Computed values

Crystal, Symmetry, System, Theory, Remark, Result
reaction Cu(P(CH3)3)(Cp)* → Cu(P(CH3)3)* + (Cp)* on Al-terminated θ-CuAl2(001) precovered with 15.9 Al per nm², -, surface cell area 1.83 nm², rev-vdW-DF2, the saddle has no imaginary mode on a rigid slab; the saddle is mainly another motion than the bond's breaking, d(Cu–C) at the transition state for the bond being cleaved 2.27 Å; net QTAIM charge on the adsorbate in the transition state -1.04 e; ΔZPE‡ (forward) -0.01 eV
interstitial H near the interface of Al2O3 on Si(001), -, "0.5 Å into the amorphous Al2O3 from interface 1, the upper (001) face of Si against Al2O3, bonded to 1 O at charge +1, bonded to 1 Al at charge -1", DFT-r2SCAN, one site in one model; its rebonding leaves an atom further out short of a bond; its depth differs with its charge; the same calculation in HSE06 missed its lab check, "effective correlation energy U (negative for negative-U behavior), charge state 0 0.09 eV"
shorted capacitor of wurtzite Al0.67Sc0.33N (0001) on Mo(110) and under Ti-ended TiN(111), -, "8 cation planes thick, ordered alloy with zigzag chains of the rarer cation, bcc Mo and rock-salt TiN strained to fit the film, abrupt single-domain model, polarized toward the top interface", r²SCAN+rVV10, not checked against measurements; the top electrode is strained by up to 5.6%, ratio of the out-of-plane polarization in the middle of the film to that of the bulk 104 %
4H-SiC, "P63mc, No. 186", "magnesium–phosphorus defect pair (Mg_Si–P_C), 4H polytype, charge +2, spin 3/2, on the quasi-cubic site of C and the quasi-cubic site of Si, about C3v symmetry, nucleus: Si with 4 C at 1.85 to 1.88 Å, 1.85 Å from the atom with the most spin, mean of 6 alike", r²SCAN on HSE06 geometries, the isotropic part lacks core polarization, isotropic hyperfine interaction with the ²⁹Si nucleus 9.61 MHz; axial component b of the ²⁹Si hyperfine tensor (A∥ = a + 2b) -0.23 MHz
InAlP2 (P-4m2) with Te on 3.12% of the P sites (6.8×10²⁰ cm⁻³), -, "ordered alloy, periodic array of neutral dopants, at the undoped r2SCAN lattice, no spin-orbit coupling", DFT-r2SCAN, not checked against measurements, electron Fermi energy (EF − Ec) from the unperturbed host band structure at the same carrier concentration 0.264 eV; density of states at the Fermi energy for a rigid-band model of the pristine host with equal electron density 4.8e+21 per eV per cm³
amorphous oxide with a metal composition of In:Ga:Zn = 1:1:2, -, O atom (of those within 4 Å) whose 1s level changes most at an O vacancy (charge 0), r²SCAN with half a core hole, such values missed their lab check; a learned potential made the glass; some sites may ionize in a larger cell; some sites aren't minima in HSE06; some sites include a lasting rearrangement of the glass, "1σ width of the distribution of O K-edge absorption centroid shifts over 32 sites 0.26 eV; first-moment (centroid) shift ΔE of the O K-edge absorption versus the same atom in the defect-free host, mean for the 4 sites coordinated to 2 Ga and 1 Zn 0.16 eV; first-moment (centroid) shift ΔE of the O K-edge absorption versus the same atom in the defect-free host, mean for the 3 sites coordinated to 1 Ga and 3 Zn -0.23 eV; mean change in the first moment of the O K-edge absorption spectrum of each atom on introducing the defect, over the 3 O atoms bonded to 1 In, 1 Ga and 1 Zn 0.15 eV; mean change in the first moment of the O K-edge absorption spectrum of each atom on introducing the defect, over the 7 O atoms bonded to 1 In, 1 Ga and 2 Zn -0.18 eV; first-moment (centroid) shift ΔE of the O K-edge absorption versus the same atom in the defect-free host, mean for the 3 sites coordinated to 1 In and 3 Zn -0.02 eV"
amorphous In-Zn mixed oxide with a molar In-to-Zn ratio of 1:2, -, "In atom (bonded to 6 O at 2.10 to 2.51 Å), pristine structure from quench run 6", HSE06 on r²SCAN geometries, "such values missed their lab check, which had only other elements; a learned potential made the glass; the sign means little, as η is near 1", indium-115 quadrupolar coupling C_Q -247 MHz
Si, -, "selenium–tellurium defect pair (Se_Si–Te_Si), +1 charge state, S = 1/2, near-C3v symmetry", r²SCAN on HSE06 geometries, probably depends on the cell's size; sensitive to the k-mesh, total spin-up minus spin-down population of the Se atoms 0.02 electrons; total spin-up minus spin-down population of the Si atoms 0.97 electrons; total spin-up minus spin-down population of the Te atoms 0.01 electrons
gaseous SiH3(OtBu), -, name: (tert-butoxy)silane, binary-encounter-Bethe (BEB) theory on G0W0 levels//ωB97X-D3(BJ), not checked against measurements, electron-impact total ionization cross section (TICS) at 100 eV 16.8 Å²; electron-impact total ionization cross section (TICS) at 200 eV 13.3 Å²; electron-impact total ionization cross section (TICS) at 500 eV 7.76 Å²; electron-impact total ionization cross section (TICS) at 1000 eV 4.69 Å²
reactant complex of the gas-phase oxidative addition Rh(EtCp)(CO) + CH3CH2I → Rh(C2H5)(EtCp)I(CO), -, calculated as a singlet, PW6B95-D3(BJ)//ωB97X-D3(BJ), not checked against measurements, H − H(separated reactants) at 298 K -116.4 kJ mol⁻¹
Pb at the Cu/TiN coincidence phase boundary with (111) planes facing each other and N-terminated TiN, -, "A = 0.66 nm² per solute, coincidence lattice of 4:3 surface meshes, azimuthal rotation 30°, TiN strained by -2.4% and -2.4%", RPBE, "not checked against measurements; an idealized interface, with no sites tried inside the TiN", "ΔE_seg for the most stable segregation site, bulk Cu substitutional reference (negative = attractive) 0.00 eV"
gas-phase ligand-exchange reaction SiHCl3 + SnCl4 → SiCl4 + SnHCl3, -, -, CCSD(T)//ωB97X-D3(BJ), "not checked against measurements; its basis overbinds saddles with such heavy atoms, so the barrier is probably too low", ΔH‡(298 K) relative to separated reactants on the singlet surface 151.3 kJ mol⁻¹
a free-standing (101) film of 6 cation layers cut from tetragonal (P42/nmc) ZrO2, -, "indexed on a 3.6 × 3.6 × 5.2 Å cell, bare, doped with 1 La for Zr and 1 interstitial H per 45 Å² cell, dopants in the middle layers", r²SCAN+rVV10, not checked against measurements, dopant-induced mean bond-vector change of cation layer 1 (counted from each surface and averaged over both faces) 0.17 Å; dopant-induced mean bond-vector change of cation layer 2 (counted from each surface and averaged over both faces) 0.14 Å; dopant-induced mean bond-vector change of cation layer 3 (counted from each surface and averaged over both faces) 0.24 Å
"Hf0.5Zr0.5O2:(Y,H) in the polar Pca2₁ phase, 6.25% cation-site Y and 3.12% anion-site H", -, "all stresses relaxed to zero, one SQS model Hf15Zr15Y2O62H2, homogeneous (not domain-wall) switching with polar and spacer layers swapped", DFT (LDA), not checked against measurements, "energy difference between the reversed and initial states at fixed dopant positions 25.5 meV per formula unit; c-axis spontaneous polarization, half the polarization change on switching 53.7 μC/cm²"
amorphous In-Ga mixed oxide with a molar In-to-Ga ratio of 2:1, -, "In atom (bonded to 6 O at 2.06 to 2.37 Å) (the higher in coupling of 2 such), pristine structure from quench run 4", DFT-r2SCAN, "such values missed their lab check, which had only other elements; a learned potential made the glass", indium-115 quadrupolar coupling C_Q 308 MHz; asymmetry parameter η of the electric field gradient tensor 0.81
*SiHI2 → *SiHI + *I on Mo5Si3(110) (Si-terminated), -, -, harmonic transition-state theory on r²SCAN+rVV10//rev-vdW-DF2, the same calculation in rev-vdW-DF2 missed its lab check on barriers, "log10 of the rate constant of the forward reaction in s⁻¹ at 200 °C 7.4; log10 of the rate constant of the forward reaction in s⁻¹ at 300 °C 8.3; log10 of the rate constant of the forward reaction in s⁻¹ at 400 °C 8.9; log10 of the reverse rate constant in s⁻¹ at 300 °C, per site at unit coverages 3.1"
cubic Y2O3, "Ia-3, No. 206", "hafnium–silicon defect pair (Hf_Y–Si_Y), ground-state configuration in each charge state", DD-r²SCAN, not checked against measurements, "algebraically smallest eigenvalue of Pij, the elastic dipole tensor, in the 0 charge state (positive if the crystal expands) -18.6 eV; intermediate principal elastic dipole component, charge 0 (sign convention: positive = expansive) -12.3 eV; largest principal value of the elastic dipole tensor in charge state 0 (positive for lattice expansion) 0.8 eV"
the gas-phase ligand exchange InHF2 + SiH4 → InH2F + SiH3F, -, -, transition-state theory with Eckart tunneling on ωB97M-V//ωB97X-D3(BJ), "not checked against measurements; overstated, as the saddle lies below the reactants", "log₁₀ reaction probability per collision (100 °C, high-pressure limit) -4.3; log₁₀ reaction probability per collision (200 °C, high-pressure limit) -4.2; log₁₀ reaction probability per collision (300 °C, high-pressure limit) -4.1; log₁₀ reaction probability per collision (400 °C, high-pressure limit) -4.0"
zircon-type HfSiO4, -, "phosphorus–phosphorus defect pair (P_Si–P_Si), charge -1, spin 1/2, about C1 symmetry, nucleus: O with 1 P at 1.72 Å and 2 Hf at 2.11 to 2.12 Å, 1.72 Å from the atom with the most spin, the lower in isotropic coupling's size of 2 such", r²SCAN on HSE06 geometries, this charge is never the stable one; in a test radical the isotropic part was over 25% off the all-electron value, ¹⁷O Fermi contact term -48.7 MHz; ¹⁷O dipolar hyperfine coupling T (A∥ = a_iso + 2T) -13.9 MHz
monoclinic ZrO2, -, "lanthanum–vacancy defect pair (La_Zr–V_O), ground-state configuration in each charge state", DFT-HSE06, not checked against measurements, "relaxation volume ΔV_rel of the +1 charge state, Fermi energy at the valence band edge 8.4 Å3; relaxation volume in charge state +1 with the Fermi level at the conduction band minimum 7.8 Å3; strain derivative of the defect formation energy, dE_f/dε, for biaxial tension in the (001) plane, q = +1, EF at the VBM -101 meV/%; dE_f/dε (uniaxial stress ∥ [100], tensile ε > 0, q = +1, EF = E_VBM) -6 meV/%"
MgF2(110), -, "reaction Mg* + 2 F* + THF(g) → Mg vacancy + MgF2(THF)(g) at a top Mg atom (originally bonded to 5 F), 1.58 nm² cell", ωB97M-V//r²SCAN+rVV10, not checked against measurements, overall reaction energy per removed atom 4.66 eV
the reaction N2O* → NO* + N* on Mo(110) precovered with 2.3 acac per nm², -, "1.75 nm² cell, acac: acetylacetonate", harmonic transition-state theory on rev-vdW-DF2, "this method missed its lab check on clean surfaces' barriers; the layer rearranges into a higher form than its reference, and a lower one may exist; an adsorbed state may be short-lived; it may split as it lands; the layer has a lower arrangement that the search missed; the barrier may be too high, as the path starts above the reactants' lowest state", log10 of the rate constant of the forward reaction in s⁻¹ at 200 °C 5.0; log10 of the rate constant of the forward reaction in s⁻¹ at 300 °C 6.4; log10 of the rate constant of the forward reaction in s⁻¹ at 400 °C 7.4
amorphous oxide with a metal composition of In:Ga:Zn = 2:3:1, -, "O atom (bonded to 2 In, 1 Ga and 1 Zn; 2.88 Å from the defect) at an O vacancy holding one H (charge -1; as H on metal; the missing O was bonded to 1 In and 2 Ga; nearest metals In at 1.8 Å, Ga at 1.8 Å, Ga at 2.4 Å, Zn at 2.8 Å and In at 2.9 Å)", LAK on r²SCAN geometries, "such values missed their lab check; a learned potential made the glass; metals trap two of the electrons, and in HSE06 such forms are almost never as stable as charge +1", ¹⁷O quadrupole coupling constant (C_Q) -1.63 MHz
HfZrO4, Pc, "C on O's site next to Si on Hf's site, polar orthorhombic phase, Hf and Zr in alternate (001) planes, charge -1, spin 1/2, on the O site with 2 Hf and 2 Zr at a mean 2.19 Å, about C1 symmetry, nucleus: O with 2 Zr at 2.12 to 2.26 Å and 2 Hf at 2.15 to 2.29 Å, 2.79 Å from the atom with the most spin", DFT-HSE06, this charge is never the stable one, l = 1 component of the spin population in the atom's PAW sphere 0.016 electrons
monoclinic HfO2, -, "indium–tantalum defect pair (In_Hf–Ta_Hf), ground-state configuration in each charge state", DFT-HSE06, the supercell may bias an open shell's anisotropy; not checked against measurements, "lowest principal value of the defect elastic dipole, q = -1, Fermi energy at the valence-band maximum (expansion positive) -0.9 eV; P2 (principal elastic dipole components ordered P1 ≤ P2 ≤ P3, positive = expansive), q = -1, EF = E_VBM 1.6 eV; P1 in the -1 charge state for EF = Ev (elastic dipole principal values ordered P1 ≥ P2 ≥ P3, positive for dilatation of the crystal) 4.9 eV"
reaction of SiH2Cl2 with CH3SH to form SiHCl2SCH3 and H2 in the gas phase, -, -, CCSD(T)//ωB97X-D3(BJ), the same calculation in ωB97M-V missed its lab check on activation energies, ΔH‡(298 K) relative to separated reactants on the singlet surface 184.0 kJ mol⁻¹
amorphous Ga-Zn oxide (Ga:Zn = 1:5), -, "O atom (bonded to 4 Zn; 2.52 Å from the defect) at an O vacancy (charge +2; the missing O was bonded to 1 Ga and 2 Zn; nearest metals Zn at 1.8 Å, Zn at 1.8 Å, Ga at 2.9 Å, Zn at 3.1 Å and Zn at 3.5 Å)", HSE06 on r²SCAN geometries, such values missed their lab check; a learned potential made the glass, ¹⁷O quadrupole coupling constant (C_Q) 4.30 MHz
"Si3N4 (amorphous, surface NH2: 4.3 nm⁻², surface NH: 4.3 nm⁻²)", -, "etch step (*N)3Si(OH) + H2O(g) → (*N)2Si(OH)2 + *NH (H2O breaking the Si-N back bond, with a neighbouring group of the surface as the proton's relay), Si site with initial bond lengths Si-O 1.65 Å and Si-N 1.73, 1.78, 1.79 Å, breaking the 1.73 Å bond, 1.16 nm² cell", rev-vdW-DF2//r²SCAN+rVV10, "r2SCAN+rVV10 missed its lab check on barriers; a lower path may exist; its edge-sharing tetrahedra may be unusually reactive; one patch of a glass that a learned potential made; one site of one small amorphous model; the surface is metastable, as it has a lower form", energy barrier from the adsorbed reactants to the transition state 1.97 eV; barrier height relative to the separated reactants 1.17 eV; reverse barrier 1.40 eV
ZrC, "Fm-3m, No. 225", interstitial tantalum (Ta_i) diffusion, DFT-r2SCAN, not checked against measurements, barrier to long-range 3D migration 1.91 eV; dissolution energy of Ta at the rate-limiting saddle point (reference: bulk tantalum) 10.06 eV
ZrN, "Fm-3m, No. 225", "bismuth diffusion by exchange with a vacancy, substitutional on the N site, paired with V_N", RPBE on r²SCAN geometries, the same calculation in r2SCAN missed its lab check, activation energy for diffusion with a frozen-in vacancy concentration 2.55 eV
second transition state of Ge-Si bond rupture in the wet etching of SiGe by aqueous NH2O⁻ (cluster model GeH(OH)2-SiH3), -, "3 further explicit waters, etchant at 1 mol/L, associative path; at this point: Ge-Si breaks", B3LYP-D4/C-PCM, -, Ge–Si distance to the leaving group 3.253 Å; magnitude of the unstable-mode frequency 122 cm⁻¹
GaN, -, "palladium-on-gallium substitution (Pd_Ga), charge -1, spin 1, about Cs symmetry, nucleus: Ga with 4 N at 1.95 to 1.96 Å, 5.13 Å from the atom with the most spin", r²SCAN on HSE06 geometries, the isotropic part lacks core polarization; in a test radical the isotropic part was over 25% off the all-electron value, "isotropic hf interaction constant a of ⁶⁹Ga 10.8 MHz; b(⁶⁹Ga) (axial hf term, A∥ = a + 2b) 0.85 MHz"